DFT results

Crystal  Symmetry  System  Theory  Calculated VBM–CBM gap [eV]
C$_2$HgN$_2$  I$\bar{4}$2d, tetragonal  +3% shear strain between [110] and [001]  DSH  8.56